{"formula": "Pd2Ag5Ga", "sg": "Pbam", "xc": "DFT (r2SCAN)", "Ga quadrupolar coupling constant CQ (absolute value) [MHz]": 32.7, "highest pure quadrupole resonance frequency of gallium [MHz]": 17.1}
{"formula": "Ir3S8", "sg": "R-3", "xc": "DFT (r2SCAN)", "pressure derivative of the band gap [meV/GPa]": -0.7, "computed slope of Eg versus the natural logarithm of volume [eV]": 0.08, "computed hydrostatic deformation potential of the lowest direct gap (dE/d ln V) [eV]": 0.44, "log-log slope of magnetic moment versus volume": 1.50, "bulk modulus of elasticity [GPa]": 124}